Formula, Symmetry, System, Functional, Mass-weighted lattice relaxation ΔQ between the +1 and 0 charge states [amu^½ Å], Largest shift in atomic position between the relaxed +1 and 0 charge states [Å]
monoclinic hafnium dioxide, "P21/c, monoclinic", "oxygen self-interstitial (O(i)), net spin 1 μB at charge +1 and 0 μB at charge 0", DD-r²SCAN, 6.24, 0.86